Computed values

| Crystal | Symmetry | Method | D(E_F) [per eV per atom] |
|---|---|---|---|
| CaScBi2 | R-3m | r2SCAN+rVV10 | 0.44 |
| Ca2Au2Al3 | C2/m | DFT (r2SCAN) | 0.48 |
| BaBi2Sb | C2/m | r2SCAN+rVV10 | 0.37 |
| Sr7Al10 | R-3m | DFT (r2SCAN) | 0.32 |
| La2AlGe6 | C2/m | DFT (r2SCAN) | 0.26 |
| MnPt2 | I41/amd | DFT (r2SCAN) | 0.35 |
| YScRh2 | Fm-3m | DFT (r2SCAN) | 0.35 |
| CuMn2GeS4 | I-42m | DFT (r2SCAN) | 0.043 |